formula & space group & method & result \\
\hline
Ga₂YSb & P4/mmm & r2SCAN & DOS at the Fermi level (SOC included) 0.27 per eV per atom \\
Ti₃S₄ & C2/m & r2SCAN & average Bader charge of Ti 1.63 e; average Bader charge of S -1.22 e \\